With r2SCAN on HSE06 geometries, we obtain for lithium substituting for gallium adjacent to a fluorine interstitial defect in wurtzite GaN (P63mc) (charge -2, spin 1/2, about Cs symmetry, nucleus: Ga with 4 N at 1.95 to 1.97 Å, 2.66 Å from the atom with the most spin) (remark: the isotropic part lacks core polarization; in a test radical the isotropic part was over 25% off the all-electron value) a ⁶⁹Ga isotropic hyperfine coupling of -31.9 MHz and an anisotropic part (A∥ − a_iso)/2 of the ⁶⁹Ga hyperfine interaction of 0.74 MHz. Calculations on hafnium substituting for gallium adjacent to zinc substituting for gallium in monoclinic Ga2O3 (charge +1, spin 1/2, on the Ga site with 4 O at a mean 1.84 Å and the Ga site with 6 O at a mean 2.00 Å, about C1 symmetry, nucleus: Ga with 6 O at 1.92 to 2.06 Å, 2.02 Å from the atom with the most spin) with DD-PBE0 on HSE06 geometries (remark: the isotropic part lacks core polarization) yield a ⁶⁹Ga isotropic hyperfine coupling of -48.4 MHz and an anisotropic part (A∥ − a_iso)/2 of the ⁶⁹Ga hyperfine interaction of -0.14 MHz.